DFT results

Calculations on the (110) YTi2Ru3 surface [#123] (film 8.8 angstroms in thickness) with MS-PBEl (remark: doubtful) yield an electronic density of states near the Fermi level (within about 0.2 eV) of 0.861 states/eV per atom. With optB88-vdW, we obtain for PdAu2Zn5 [#12] an electronic density of states near the Fermi level (within about 0.4 eV) of 0.234 states/eV per atom. Calculations on the (110) K3CrH6 surface [#225] (film 5.9 angstroms in thickness) with DFT-r2SCAN yield a maximum spin magnetic moment on a single atom of 2.319 Bohr magnetons. Calculations on a neutral Ga vacancy defect (site 3 of 3) in Sr2Zn3Ga4Si [#115] (supercell of 30 atoms) with DFT-HSE06 yield an electronic density of states near the Fermi level (within about 0.4 eV) of 0.263 states/eV per atom. Calculations on ordered Zr4PtIn1.5Ga1.5 [#139] with DFT-r2SCAN (remark: doubtful: the cells may differ in a second way, such as a distortion that only some of them made, so their differences needn't come from the stated change) yield a mean nearest-neighbor separation of 2.968 Å. With DFT-HSE06, we obtain for the (010) In2B2As3Sb surface [#8] (film 5.6 angstroms in thickness) (remark: doubtful) a calculated bandgap energy of 0.22 eV. Calculations on a neutral Mg interstitial in MgYSn2 [I-42m] (32-atom cell) with DFT (LDA) yield an electronic density of states near the Fermi level (within about 0.4 eV) of 0.312 states/eV per atom. With MS-PBEl, we obtain for the (010) BaIrO5 surface [#2] (film 11.6 angstroms in thickness) (remark: doubtful: it includes the strain energy of another functional's geometry) a surface energy γ of 0.27 J m⁻². With PET-OMat-S (machine-learned potential), we obtain for TaNb2WTe8 [#44] (remark: doubtful: it includes the strain energy of another functional's geometry) a formation energy per atom of -0.33 eV atom⁻¹. With PBEsol+DMFT, we obtain for a Ga atom occupying a Mn lattice site (8-fold site) in La3Mn2Sb3O14 [#166] (on 1 of 4 sublattice sites) a largest local d moment surviving at long times in the paramagnet of 4.850 Bohr magnetons and a highest instantaneous on-site magnetic moment of the d electrons of 4.866 Bohr magnetons. Calculations on the (101) YGeS surface [#129] (film 10.3 angstroms in thickness) with DFT-HSE06 (remark: doubtful) yield an electronic density of states near the Fermi level (within about 0.2 eV) of 0.149 states/eV per atom. Calculations on a Te atom occupying a Sb lattice site (next to 1 Al and 3 Ga) in ordered Ga0.625Al0.375As0.75Sb0.25 [#6] (on 1 of 4 sublattice sites) with r²SCAN-L (remark: doubtful: it includes the strain energy of another functional's geometry) yield an energy of substitution of 0.48 eV. With DFT-HSE06, we obtain for the (11-20) Zr2Ni3Sn2 surface [#160] (film 8.7 angstroms in thickness) a calculated bandgap energy of 0.00 eV. With DFT-r2SCAN, we obtain for the (010) surface of AgCdInSe3 [Cm] (6.4 Å film) a surface energy γ of 0.37 J m⁻². With RS-DDH, we obtain for an Ag atom occupying a Zn lattice site in ZnAl2Se3Te [#1] (on 1 of 5 sublattice sites) a calculated widest band gap in the vicinity of the Fermi level of 2.106 eV, a calculated electronic gap between occupied and empty levels of 0.735 eV, a M_tot per cell of 1 Bohr magnetons and a maximum spin magnetic moment on a single atom of 0.319 Bohr magnetons. With DFT-r2SCAN, we obtain for Y6Rh4Zn3Au3 [#38] an electronic density of states near the Fermi level (within about 0.4 eV) of 0.613 states/eV per atom and an enthalpy of mixing ΔH_mix from the P-62m end members Y3Rh2Au3 and Y3Rh2Zn3 of -12.79 meV per atom.